* MnAl12 (Im-3): PBEsol density of states N(E) averaged over approximately EF ± 0.4 eV 0.299 states/eV per atom
* Co1 Ni3 Si8 (#221), neutral Co-on-Ni antisite defect (Co_Ni), 24-atom simulation cell: PBE density of states N(E) averaged over approximately EF ± 0.4 eV 0.199 states/eV per atom
* Cr1 Mo1 N4 W2 (#164), Ni on the Cr site (Ni_Cr), 1 out of 4: r2SCAN density of states N(E) averaged over approximately EF ± 0.4 eV 0.353 states/eV per atom, spin polarisation in the vicinity of the Fermi level -18.42 %, total spin magnetic moment of the cell 9.387 Bohr magnetons
* C3 Mo2 W1 (#187), Cr on the Mo site (Cr_Mo), 1 out of 8: PBEsol density of states N(E) averaged over approximately EF ± 0.4 eV 0.226 states/eV per atom
* C1 Hf1 N2 Zr2 (#156), neutral Hf monovacancy (V_Hf), 24-atom simulation cell: rev-vdW-DF2 density of states N(E) averaged over approximately EF ± 0.4 eV 0.186 states/eV per atom
* ScNi2Si2 (I4/mmm), neutral Si-on-Ni antisite, 25-atom cell: LDA density of states N(E) averaged over approximately EF ± 0.4 eV 0.524 states/eV per atom
* Mg2 Mn2 N1 (#65), Cd on the Mn site (Cd_Mn) (12-fold site), 1 out of 12: PBE density of states N(E) averaged over approximately EF ± 0.4 eV 0.617 states/eV per atom, spin polarisation in the vicinity of the Fermi level -6.44 %, total spin magnetic moment of the cell 3.637 Bohr magnetons, largest atomic spin magnetic moment 3.743 Bohr magnetons
* B27 TiSi: LDA (remark: doubtful: the average over energy may be far from the value at the Fermi level itself, and can even change the other way) density of states N(E) averaged over approximately EF ± 0.4 eV 0.430 states/eV per atom
* C1 Ge3 Si4 (#215), Al on the Si site (Al_Si), doped with 25% aluminum: WC density of states N(E) averaged over approximately EF ± 0.4 eV 0.275 states/eV per atom
* cubic perovskite BaMoO3, N on the O site (N_O), doped with 16.7% nitrogen: SCAN density of states N(E) averaged over approximately EF ± 0.4 eV 0.352 states/eV per atom
* In5GaN3As3 (P31m): r2SCAN+D3(BJ) density of states N(E) averaged over approximately EF ± 0.4 eV 0.172 states/eV per atom
* C1 N1 Nb1 Ta1 (#156): r2SCAN density of states N(E) averaged over approximately EF ± 0.4 eV 0.487 states/eV per atom
* Pt1 Y2 Zn1 (#123), Ga on the Zn site (Ga_Zn), doped with 10% gallium: PBEsol density of states N(E) averaged over approximately EF ± 0.4 eV 0.597 states/eV per atom
* rhombohedral Cr2Se3, Sn on the Cr site (Sn_Cr) (site 1 of 3), doped with 25% tin: revPBE density of states N(E) averaged over approximately EF ± 0.4 eV 0.307 states/eV per atom, spin polarisation in the vicinity of the Fermi level 37.67 %, total spin magnetic moment of the cell 8.967 Bohr magnetons, largest atomic spin magnetic moment 3.218 Bohr magnetons
* Ru5Ir (R32), Cu substituting for Ir, 1 in 4: LDA density of states N(E) averaged over approximately EF ± 0.4 eV 0.881 states/eV per atom
* C1 Hf3 N2 (#164), (0001) biaxial strain ε = +0.8% (a {111} plane of the underlying cubic structure): PBEsol density of states N(E) averaged over approximately EF ± 0.4 eV 0.265 states/eV per atom